DFT results

When a surface Ta atom (bonded to 10 Ta, and to As of the adsorbate; level with the adsorbate-free surface's top heavy atom) beside reacted AsH3 (split into As (on Ta) and 3 × H (on Ta)) on clean Ta(110) surface (adsorbate coverage of 0.81 per nm²) is calculated with r2SCAN+rVV10 (remark: other products may be lower), the shortest Ta–Ta bond is 2.76 Å, the Ta-Ta bond length (max) is 3.54 Å and the bond length between surface Ta and adsorbate As is 2.54 Å.